Compound & Symmetry & Theory & Bulk modulus [GPa] \\
\hline
CaY2AlN & P4/mmm & r²SCAN & 81 \\
brownmillerite Sr2In2O5 & Ima2 & r²SCAN & 111 \\
BaCaAlF7 & P2/c & r²SCAN & 69 \\
β-yttrium trifluoride & - & r²SCAN & 123 \\
MoP$_{3}$O$_{9}$ (molybdenum(III) metaphosphate) & Cc & r2SCAN+U & 52 \\
LaCoIrO6 & P312 & r2SCAN+U & 146 \\
Rh3Pt7 & C2/m & r²SCAN & 243 \\
Sc2Hf3N4 & P-3m1 & r²SCAN & 213 \\
MgFe2O2(BO3) & Pbam & r2SCAN+U & 173 \\
TaNbB$_{3}$ & Cmcm & r²SCAN & 300 \\
Ta$_{2}$Nb$_{5}$Mo$_{4}$ & C2/m & r²SCAN & 213 \\
Cr$_{8}$O$_{21}$ & P$\bar{1}$ & r2SCAN+U & 30 \\
Ti$_{2}$TaGe & P4/mmm & r²SCAN & 150 \\
C16H30CrO4P2 & P-1 & r2SCAN+rVV10 & 11 \\
Sc$_{4}$AsSe$_{2}$S & P2/m & r²SCAN & 91 \\
C$_{8}$H$_{10}$N$_{4}$Se$_{2}$ & C2/c & r2SCAN+rVV10 & 13 \\